Calculated properties

## Co3NiSi8 (Pm-3m)
vdW-DF-C09 results
formation enthalpy: -0.51 eV/atom